Computed values

amorphous SiO2 with 4.1 OH per nm², O atom (in ClH2OSi; bonded to H and Si; donating an H bond to O) of the adsorbed product of the step O-SiHCl2* + H2O → O-SiHCl(OH)* + HCl (earlier: SiHCl3 binds at O-H and loses Cl as HCl), coverage 0.69 per nm² | r2SCAN on r2SCAN+rVV10 geometries (remark: one small patch, and a learned potential made the glass; the surface is metastable, as it has a lower form; the product may have lower forms) | Bader charge of O (ground state): -1.51 e | Bader charge of O (with the core hole, counting its charge): -0.93 e | adsorbate's gain of Bader electrons with the core hole (which overstates the charge transfer): 0.13